## Co2MoTi3 (#123)
MACE-MPA-0 (machine-learned potential) results
ΔHf: -0.30 eV per atom

## Cu3MgZn2 (#194)
PET-OMat-S (machine-learned potential) results
ΔHf: -0.10 eV per atom